First-principles data

When Pb3Sn2CdTe6 (C2/m) is calculated with r²SCAN, the formation energy from the elements is -0.40 eV atom⁻¹.

We ran r²SCAN on GaRhRuHf (No. 216) and found that its crystal density is 12.40 g cm⁻³, its mean NN distance is 2.699 Å, its lattice parameter a is 6.233 Å and its ⟨d⟩ from the Hf site to its 8 NNs is 2.699 Å.

We ran GFN1-xTB (tight binding) on ordered Sn$_{0.125}$Si$_{0.875}$ (No. 156) and found that its cell volume per atom is 23.1 Å3/atom.

We ran r²SCAN on MnCu5 (Cmmm) (remark: without LO-TO splitting) and found that its top zone-centre optical mode is 253 cm⁻¹.

We ran LDA on CaZn2As2 (P-3m1) (-3% biaxial strain in the (0001) plane) (remark: doubtful) and found that its average electron effective mass is 0.30 mₑ.

When Cu$_4$YMg (No. 216) is calculated with r²SCAN, the cell volume per atom is 15.3 Å3/atom.

We ran GGA-PBEsol on NiIrSi$_4$ (No. 166) and found that its cell volume per atom is 14.2 Å3/atom.

We ran MACE-MPA-0 (machine-learned potential) on PdFe$_4$Ti (No. 216) and found that its longitudinal wave speed c$_L$ in a polycrystal is 5.846 km s⁻¹, its shear sound speed (polycrystalline) is 3.232 km s⁻¹ and its elastic Debye temperature θ$_D$ is 454.6 K.

When Ga$_9$NAs$_8$ (No. 157) is calculated with GFN1-xTB (tight binding), the lowest zone-center optical phonon frequency (negative if imaginary) is 44.34 cm⁻¹.

When ordered Na$_{0.5}$Li$_{0.5}$ScTe$_2$ (No. 82) is calculated with r2SCAN+D3(BJ) (remark: without LO-TO splitting), the top zone-centre optical mode is 271 cm⁻¹.

When Sn$_2$SiGe$_3$ (No. 156) is calculated with HSE, the stiffness matrix element C33 is 138.3 GPa, the stiffness matrix element C44 is 38.90 GPa, the Voigt-Reuss-Hill Poisson ratio ν$_{VRH}$ is 0.221, the estimated Vickers hardness (empirical correlation) is 6.469 GPa, the longitudinal wave speed c$_L$ in a polycrystal is 4.845 km s⁻¹ and the shear sound speed (polycrystalline) is 2.899 km s⁻¹.

We ran DD-RSH-CAM+SOC on GaClBr$_2$ (No. 1) (constrained to the InClBr$_2$ lattice) and found that its theoretical E$_{gap}$ is 4.76 eV.

We ran GGA-PBEsol on AgTi$_4$C$_2$Sb (No. 187) and found that its cell volume per atom is 14.2 Å3/atom.

We ran r²SCAN on TaZr$_3$C$_2$N$_2$ (No. 166) (biaxial ε$_∥$ = +1.5%, (0001) plane) and found that its lattice strain perpendicular to the (0001) planes is -1.007 %.

When LaYRhCu (Amm2) is calculated with AM05, the density of states within about 0.2 eV of the Fermi energy is 0.683 states/eV per atom and the average Fermi velocity is 3.967 10⁵ m/s.

When InAlP2 (P3m1) (-1.5% biaxial strain in the (0001) plane) is calculated with N12, the cell volume per atom is 21.7 Å3/atom.